Computed values

- Ga3B3N5As [P3m1], -2.4% (0001) biaxial strain, out-of-plane dimension fixed: DFT-LDA (remark: doubtful) N(E) within ~0.4 eV of E_F 0.116 states/eV per atom
- ReSSe [Imm2]: GGA-PBE N(E) within ~0.4 eV of E_F 0.549 states/eV per atom, spin polarization near the Fermi level 15.24 %, maximum local spin moment 0.520 μ_B
- Ti2TaVO8 [Pmm2]: GGA-PBEsol N(E) within ~0.4 eV of E_F 0.305 states/eV per atom, spin polarization near the Fermi level 51.50 %, maximum local spin moment 1.302 μ_B
- Hf3Al3C5 [P63/mmc], P = 5 GPa: vdW-DF-C09 N(E) within ~0.4 eV of E_F 0.081 states/eV per atom
- Ti2TaMoAl12 [P4/mmm], +1.5% [110]/[001] shear strain: r2SCAN meta-GGA N(E) within ~0.4 eV of E_F 0.285 states/eV per atom, strain energy 1.236 meV atom⁻¹, tangential stress 1.710 GPa
- TaWSe4 [C2/m], ε_biax = +1.5% in the (100) plane: PBE+D3(BJ) (remark: doubtful) N(E) within ~0.4 eV of E_F 0.452 states/eV per atom
- Ru3Cu2NiAl6 [Cmmm], ε = -3.6% along [010], all other strain components zero: rev-vdW-DF2 N(E) within ~0.4 eV of E_F 0.298 states/eV per atom
- NbWMo2S8 [Pmm2], ε = -3% along [010], all other strain components zero: r2SCAN meta-GGA N(E) within ~0.4 eV of E_F 0.226 states/eV per atom
- Mg5In2 [C2/m], ε_biax = +1% in the (100) plane: GGA-PBEsol N(E) within ~0.4 eV of E_F 0.365 states/eV per atom, average in-plane normal stress (+ tensile, − compressive) 0.719 GPa
- ordered Ge0.75Si1.25C [P3m1], P = 1.5 GPa: rSCAN N(E) within ~0.4 eV of E_F 0.202 states/eV per atom
- Ta3Nb2VN6 [P3]: r2SCAN meta-GGA N(E) within ~0.4 eV of E_F 0.137 states/eV per atom
- CuIr2S4 [Fd-3m], on the lattice of CuCo2S4: GGA-PBE (remark: doubtful) N(E) within ~0.4 eV of E_F 0.428 states/eV per atom
- Hf2SSe2Te [Cm], -2.4% strain applied along the [001] axis: DFT-LDA N(E) within ~0.4 eV of E_F 0.167 states/eV per atom
- W2TiRuO8 [P2/m], ε_biax = +3% in the (001) plane: GGA-PBE N(E) within ~0.4 eV of E_F 0.489 states/eV per atom, strain energy 14.38 meV atom⁻¹, average in-plane normal stress (+ tensile, − compressive) 6.976 GPa
- RhIrO4 [Pmn21], +0.75% strain applied along the [100] axis: GGA-PBEsol N(E) within ~0.4 eV of E_F 0.510 states/eV per atom, strain energy 0.827 meV atom⁻¹, longitudinal stress in uniaxial tension (+) or compression (−) 3.535 GPa
- dititanium carbide [Fd-3m], ε_biax = +1.6% in the (110) plane: r2SCAN meta-GGA N(E) within ~0.4 eV of E_F 0.471 states/eV per atom